tetragonal LaRhGa (100) (space group P4/nmm), 6.4 Å film by r²SCAN+D3(BJ)+SOC → D(E) averaged from about 0.2 eV below to about 0.2 eV above EF 0.687 states/eV per atom
tetragonal CaRhSb2 (101) (space group P4/nmm), 7.9 Å film by PBEsol (remark: doubtful) → D(E) averaged from about 0.2 eV below to about 0.2 eV above EF 0.257 states/eV per atom